Calculations on LiCo₂AlO₄ (Cmmm, #65) with r²SCAN+U yield a total magnetic moment per atom of 0.0 μB/atom.
Calculations on Hg₂O (P2₁/m, #11) with rev-vdW-DF2 yield a volumetric mass density of 10.06 g/cm³ and an energy above the convex hull of competing phases of 63 meV atom⁻¹.
With HSE06, we obtain for Rb₂ScInO₄ (Pmma, #51) a theoretical lowest direct bandgap of 4.49 eV.
With HSE06+D3, we obtain for InAlCl₄ (I4₁/a, #88) a theoretical lowest direct bandgap of 5.11 eV, a volumetric mass density of 2.57 g/cm³ and an energy above the convex hull of competing phases of 17 meV atom⁻¹.
Calculations on SrS3 (P4bm) with r²SCAN yield a total magnetic moment per atom of 0.0 μB/atom.
Calculations on LiMgCuBe₃ (R3m, #160) with PBEsol yield an intrinsic resistivity at 300 K of 8 micro-ohm cm.
With r²SCAN, we obtain for La5Mg (P-3m1) a volumetric mass density of 5.65 g/cm³, an energy above the convex hull of competing phases of 62 meV atom⁻¹ and a density of states at the Fermi level of 1.24 per eV per atom.
With r²SCAN, we obtain for Pt₄Ga₃Al (R3, #146) a volumetric mass density of 14.28 g/cm³, an energy above the convex hull of competing phases of 26 meV atom⁻¹, a cohesive energy of 5.14 eV/atom and a density of states at the Fermi level of 0.20 per eV per atom.
With HSE06, we obtain for Sb₂O₂BrCl (Pm, #6) a theoretical Eg of 3.0 eV.
Calculations on Li₂ZrTeO₆ (R3, #146) with r²SCAN, of the electrons alone, at long wavelengths yield an index of refraction of 1.990 and a birefringence of 0.042.
Calculations on Mg2Ir3Al2 (I4/mmm) with r²SCAN yield an intrinsic resistivity at 300 K of 3 micro-ohm cm.
Calculations on Au₂BrCl (Pmma, #51) with r²SCAN+rVV10 yield a formation enthalpy of -0.2 eV/atom.
Calculations on Na₂SnSe₃ (Aea2, #41) with r²SCAN yield a formation enthalpy of -0.9 eV/atom.
With r²SCAN, of the electrons alone, at long wavelengths, we obtain for Ruddlesden-Popper Ba₂SnO₄ (I4/mmm, #139) an index of refraction of 1.997 and a birefringence of 0.027.
Calculations on LiSbS2 (C2/c) with r²SCAN, of the electrons alone, at long wavelengths yield a birefringence of 0.791 and an index of refraction of 3.266.
Calculations on Li₁₇Nb₃Rh₂Te₈ (P4/nmm, #129) (wavelength: 633, thickness: 10) with PBEsol yield a lowest of the three principal plasma energies of 0.00 eV, a second-largest principal plasma energy ħω_p as a fraction of the largest of 1, a R at 633 nm of 24 %, a plasmonic quality factor −ε1/ε2 at 633 nm of 0.00, a CIELAB L* of 58 and a CIELAB red–green component of -3.